orthorhombic HfTiSi4 [#38] | PET-OMAD-S (machine-learned potential) | lowest optical phonon frequency at Γ (imaginary shown as negative): 152.3 1/cm
hexagonal tungstic oxide [#191], at 6 gigapascals | DFT-LDA | electron band mass: 0.24 mₑ [lab value: WO3 (P21/c) at ambient pressure: electron mass = 0.9 m_e (298 K, approximate value)]